Computed values

At the MACE-MPA-0 (machine-learned potential) level, P_Sn (next to 4 Sn) in Si1 Sn1 in P3m1, No. 156 (1 in 12) shows a substitution energy of -0.21 eV.
At the DFT-r2SCAN level, Sc_Ta in bcc Ta (1 in 32) shows a substitution energy of 0.99 eV.
At the DFT-r2SCAN level, Al_Si (next to 3 N and 1 O) in Ba1 N8 O1 Si6 in Cm, No. 8 (1 in 12) shows a substitution energy of 1.59 eV.
At the PET-OMat-S (machine-learned potential) level, As_Ge in C3 Ge1 Si4 in P-43m, No. 215 (1 in 4) shows a substitution energy of -0.77 eV.
According to DFT-PBEsol, Ti substituting for W (site 2 of 2) in WMoN2 in P3m1 (1 in 8) has a substitution energy of -2.90 eV.
At the DFT-PBE level, O substituting for N (site 2 of 7) in Y3Sc2Al2N7 in R3m (1 in 21) (remark: doubtful) shows a substitution energy of -3.00 eV.
At the DFT-PBE level, Ge_Ga in Be-Re-Ga compound Be4ReGa in F-43m, No. 216 (1 in 8) (remark: doubtful: it includes the strain energy of another functional's geometry) shows a substitution energy of 0.14 eV.
At the DFT-r2SCAN level, Br substituting for Cl in LaCl3 in P-3 (1 in 18) (remark: doubtful: it includes the strain energy of another functional's geometry) shows a substitution energy of 0.49 eV.
At the MACE-MPA-0 (machine-learned potential) level, Te_Cl in Cl1 Mg2 P1 in R3m, No. 160 (1 in 7) shows a substitution energy of 0.45 eV.
According to WC, Si_P (site 2 of 2) in As1 Ga3 P2 in P3m1, No. 156 (1 in 8) (remark: doubtful: it includes the strain energy of another functional's geometry) has a substitution energy of 1.55 eV.
According to DFT-PBEsol, Bi_Si (site 1 of 2) in G-phase Ta6Ni16Si7 (1 in 7) (remark: doubtful) has a substitution energy of 4.99 eV.
At the PET-OMAD-S (machine-learned potential) level, Ti substituting for Zr in ZrN in P63/mmc (1 in 18) shows a substitution energy of 0.52 eV.